First-principles data

Q: What does HSE06 on r²SCAN geometries give for an O atom (of a hydroxyl; neighbours In at 2.20 Å (which has 6 O), In at 2.21 Å (5 O); H at 1.002 Å; 1.0 Å from the defect) at interstitial H (charge +1; as a hydroxyl; nearest metals In at 2.4 Å, In at 2.6 Å, Ga at 3.0 Å, In at 3.1 Å and In at 3.3 Å) in In-Ga-Zn oxide (amorphous, 3:2:1 metal atomic ratio) (remark: such values missed their lab check; a learned potential made the glass)?
A: The ¹⁷O quadrupole coupling constant (C_Q) is 5.06 MHz and the quadrupolar asymmetry parameter ηQ is 0.54.

Task: estimate the HSE06 hybrid DFT result for the (H_i–N_C) defect complex in 4H-SiC (lowest formation energy configuration for each q) (remark: the pair may not be bound; not checked against measurements).
Answer: shift of the defect formation energy on -1.5% hydrostatic volume change, q = +2, Fermi level pinned at the valence band maximum -6 meV, shift of the defect formation energy on +1.5% hydrostatic volume change, q = +2, Fermi level pinned at the valence band maximum 2 meV, change in defect formation energy at -2% biaxial strain in the (001) plane for charge state +2, with the Fermi level at the VBM 116 meV, E_form(ε = -1%) − E_form(ε = 0), uniaxial σ ∥ [100], q = +2, EF = EV, lowest-energy orientation 105 meV and E_form(ε = +1%) − E_form(ε = 0), uniaxial σ ∥ [100], q = +2, EF = EV, lowest-energy orientation 34 meV

Task: estimate the r2SCAN meta-GGA result for an interstitial boron atom at the commensurate interface between tetragonal MoSi2(110) and the N-terminated (0001) surface of WC-type TaN (ground-state interstitial site, one solute per 0.71 nm² of interface, 4:9 surface-cell match, rotation angle 0.1°, TaN under 2.8% and 2.5% in-plane strain) (remark: not checked against measurements; an idealized interface, with no sites tried inside the TaN).
Answer: segregation energy from the MoSi2 lattice interior, interstitial reference site (negative = stable segregation) -2.65 eV

Q: What does PBEsol on HSE06 geometries give for a Ti_Hf center in polar orthorhombic HfO2 (Pca2_1, #29) (charge -1, spin 1/2, about C1 symmetry, nucleus: O with 2 Hf at 2.01 to 2.10 Å and 1 Ti at 2.11 Å, 2.11 Å from the atom with the most spin) (remark: the electron may be partly the host's own)?
A: The ¹⁷O A_iso is 3.96 MHz, the anisotropic ¹⁷O hyperfine coupling constant b (A∥ = a + 2b) is -1.24 MHz, the electric quadrupole interaction constant eQV_zz/h of O-17 is 1.55 MHz and the ∫(ρ↑ − ρ↓) dV over the atom's Voronoi cell is 0.011 electrons.

Task: estimate the r2SCAN meta-GGA result for a Ga atom (with a share of the trapped electrons; neighbours O at 1.91, 1.92 and 1.94 Å; nearest metal In at 2.69 Å; 1.72 Å from the defect) at an O vacancy holding one H (charge -1; as H on metal; the missing O was bonded to 3 In and 1 Ga; nearest metals In at 1.6 Å, Ga at 1.7 Å, In at 2.4 Å, In at 2.4 Å and Ga at 3.6 Å) in amorphous indium gallium oxide with an atomic In:Ga ratio of 1:1 (remark: not checked against measurements; a learned potential made the glass; metals trap two of the electrons, and in HSE06 such forms are almost never as stable as charge +1; without the cell's charged background, about 0.2 eV higher per unit of positive charge; with the core hole its sign may differ).
Answer: initial-state Ga 1s core-level shift (CLS) from the mean Ga binding energy in the defect-free film 0.65 eV and initial-state gallium 1s core-electron binding energy minus that of the same atom without the defect 0.05 eV

Task: estimate the r²SCAN+rVV10 result for GaMe3 adsorbed on bare IrO2(110) (coverage 0.83 per nm², intact) (remark: this method missed its lab check; distant slab atoms move, so it may depend on the cell's size; the thin slab distorts; at best metastable, as a reacted form is lower in r2SCAN+rVV10).
Answer: Ead (negative values indicate attraction to the surface) -2.19 eV

Q: What does r2SCAN meta-GGA give for the recoil ejection of MoH from the surface of surface obtained by adding 3.6 H atoms per nm² to bare Mo(110) (kick along the outward normal to the group MoH as a whole with ligands that it shared with its neighbours, which has 10 Mo-Mo and 2 H-Mo bonds to the surface and whose Mo lies 1.07 Å below the highest atom, 0.84 nm² cell at 0 K) (remark: this method missed its lab check on differences between elements' cohesive energies)?
A: The frozen-fragment dissociation energy for loss of neutral MoH is 8.60 eV.

Task: estimate the binary-encounter-Bethe (BEB) theory on G0W0 levels//ωB97X-D3(BJ) result for gaseous Ru(CO)4(PH3) (name: tetracarbonyl(phosphine)ruthenium) (remark: not checked against measurements).
Answer: maximum total electron-impact ionization cross section 22.9 Å² and incident electron energy at maximum ionization cross section 82 eV